Computed values

Ba3Ga2Al3 (P63/mmc), La substituting for Ba (14-fold site), 1 in 12; r2SCAN+SOC (remark: doubtful: it includes the strain energy of another functional's geometry); ΔE_sub: -0.58 eV
In3AlAs2Sb2 (R3m), indium-site tin (next to 1 As and 3 Sb), 1 in 12; PET-MAD-S 1.6+D3(BJ) (machine-learned potential); ΔE_sub: 0.45 eV
chalcopyrite CuGaS2, copper-site lithium, 1 in 10; PET-OMAD-S (machine-learned potential); ΔE_sub: -1.69 eV
Li2ScMnSe4 (P2/m), selenium-site arsenic (next to 3 Li, 2 Mn and 1 Sc), 1 in 16; DFT-PBEsol; ΔE_sub: 1.38 eV
Ti2NbSn (Fm-3m), tin-site aluminum, 1 in 8; hybrid DFT (HSE06); ΔE_sub: 0.20 eV
Ta2Nb4As3P3 (Cm), niobium-site vanadium (site 1 of 4), 1 in 12; DFT (r2SCAN); ΔE_sub: 0.64 eV
Ta7Mo (P4/mmm), molybdenum-site rhenium, 1 in 4; BEEF-vdW (remark: doubtful: it includes the strain energy of another functional's geometry); ΔE_sub: -0.58 eV
LaNiSiN (P4/nmm), nitrogen-site phosphorus, 1 in 8; DFT-PBEsol; ΔE_sub: 1.73 eV
GaAl3P2Sb2 (Amm2), gallium-site lead, 1 in 4; hybrid DFT (HSE06) (remark: doubtful: it includes the strain energy of another functional's geometry); ΔE_sub: 1.66 eV
Zr4AuAs (P4/mcc), zirconium-site niobium, 1 in 16; r2SCAN+D3(BJ); ΔE_sub: 0.77 eV
Sn7Ge2Si5 (R3m), germanium-site aluminum (next to 1 Si and 3 Sn), 1 in 6; DFT (r2SCAN); ΔE_sub: 0.33 eV
RbTlIn2I4 (P2/m), thallium-site mercury, 1 in 4; r2SCAN+SOC (remark: doubtful: it includes the strain energy of another functional's geometry); ΔE_sub: 1.47 eV
Ba2SrSn2Sb4 (C2/m), antimony-site silicon (7-fold site), 1 in 16; DFT-PBEsol; ΔE_sub: 0.67 eV
HfTi9Ge6 (P312), germanium-site arsenic, 1 in 12; PET-OMAD-S (machine-learned potential); ΔE_sub: -0.60 eV
Ag2FeGeSe4 (Pm), Al substituting for Ge, 1 in 4; hybrid DFT (HSE06) (remark: doubtful: the run may have ended in a false, metastable or unconverged electronic or spin state); ΔE_sub: -0.86 eV
Ti2Ni (Fd-3m), Mo substituting for Ti (6-fold site), 1 in 16; hybrid DFT (HSE06); ΔE_sub: 1.41 eV
Ca2Pd9Bi (P4/mmm), palladium-site platinum (site 1 of 4), 1 in 18; PET-OMat-S (machine-learned potential); ΔE_sub: 0.25 eV
Ni2Ge (P63/mmc), nickel-site beryllium (14-fold site), 1 in 24; DFT-PBEsol; ΔE_sub: 0.19 eV
InNbO4 (P2/c), indium-site phosphorus, 1 in 4; hybrid DFT (HSE06) (remark: doubtful: it includes the strain energy of another functional's geometry); ΔE_sub: 1.87 eV
InSiTe3 (P-31m), indium-site magnesium, 1 in 6; TM (remark: doubtful: it includes the strain energy of another functional's geometry); ΔE_sub: -0.55 eV
BaMgAsH (P3m1), arsenic-site sulfur, 1 in 9; PET-OMat-S (machine-learned potential); ΔE_sub: -0.67 eV
Sr2Pt6BSb (R-3m), boron-site carbon, 1 in 4; DFT-PBEsol; ΔE_sub: 1.80 eV
La2Rh4AgAs3 (C222), Pt substituting for Rh (site 2 of 3), 1 in 12; DFT (LDA) (remark: doubtful: it includes the strain energy of another functional's geometry); ΔE_sub: 0.37 eV
AuAg2 (I4/mmm), Pt substituting for Ag, 1 in 18; DFT-PBEsol (remark: doubtful); ΔE_sub: -0.08 eV